Compound  Symmetry  Functional  Remark  ΔE_f [eV/atom]
GaAl₃N₂Sb₂  P3m1  HSE06  doubtful: it includes the strain energy of another functional's geometry  -0.25